Simulation summary

Calculations on Hf-site Mo in amorphous Hf₄₁Si₁₁N₄₈ (site-averaged) with PBEsol on r2SCAN geometries (remark: not checked against measurements; a learned potential made the glass; the electronic state varies in some hops; sites were chosen for an easy hop of the host's atom) yield a barrier to jump into a neighbouring Hf vacancy of 1.74 eV.
With r2SCAN, we obtain for Hf-site Cu in amorphous Hf₄₁Si₁₁N₄₈ (site-averaged) (remark: not checked against measurements; a learned potential made the glass; sites were chosen for an easy hop of the host's atom) a barrier to jump into a neighbouring Hf vacancy of 0.34 eV.